DFT results

RPBE predicts that V substituting for Sn in SnGe2O6 (space group C2/c) (1 in 4) (remark: doubtful: it includes the strain energy of another functional's geometry) has a substitution energy of -2.71 eV.
MACE-MPA-0 (machine-learned potential) gives Sb substituting for Se (site 1 of 2) in KNaLi2Se2 (space group P4mm) (1 in 8) a substitution energy of 2.75 eV.
RPBE gives Ga substituting for Si (site 1 of 5) in SnSi5C6 (space group P3m1) (1 in 15) (remark: doubtful: it includes the strain energy of another functional's geometry) a substitution energy of 1.99 eV.
PET-OMat-S (machine-learned potential) predicts that substitutional tin on the antimony site (Sn$_\text{Sb}$) (next to 1 Se and 5 Te) in a sheet of Bi$_{2}$Sb$_{2}$SeTe$_{5}$ (1 of 4 replaced) has a substitution energy of -0.12 eV.
PBEsol gives substitutional lutetium on the scandium site (Lu$_\text{Sc}$) in hexagonal ScCd$_{3}$ (space group P6$_{3}$/mmc) (1 of 6 replaced) a substitution energy of 0.10 eV.
r2SCAN gives As substituting for Ge in diamond-cubic Ge (space group Fd-3m) (1 in 32) a substitution energy of 0.72 eV.
SevenNet-l3i5 (machine-learned potential) predicts that substitutional oxygen on the nitrogen site (O$_\text{N}$) (site 3 of 5) in monoclinic Ga$_{6}$N$_{5}$P (space group Cm) (1 of 10 replaced) has a substitution energy of -1.36 eV.
LDA predicts that substitutional molybdenum on the titanium site (Mo$_\text{Ti}$) in orthorhombic titanium monosilicide (space group Cmmm) (1 of 16 replaced) (remark: doubtful: it includes the strain energy of another functional's geometry) has a substitution energy of 0.95 eV.
PET-OMat-S (machine-learned potential) predicts that substitutional tin on the aluminum site (Sn$_\text{Al}$) in monoclinic GaAl$_{2}$Sb$_{2}$As (space group Cm) (1 of 10 replaced) has a substitution energy of 0.71 eV.
PBE gives silicon at the aluminum position (Si_{Al}) (site 3 of 3) in ordered In₀.₂Ga₀.₂Al₀.₆As (space group R3m) (1 of 12 replaced) a substitution energy of 1.69 eV.
PBEsol predicts that substitutional titanium on the zirconium site (Ti$_\text{Zr}$) in t-zirconium dioxide (1 of 8 replaced) (remark: doubtful) has a substitution energy of 1.32 eV.
r2SCAN gives substitutional bismuth on the tin site (Bi$_\text{Sn}$) (next to 3 Ge and 1 Sn) in trigonal Sn$_{2}$SiGe$_{3}$ (space group P3m1) (1 of 12 replaced) (remark: doubtful) a substitution energy of 0.94 eV.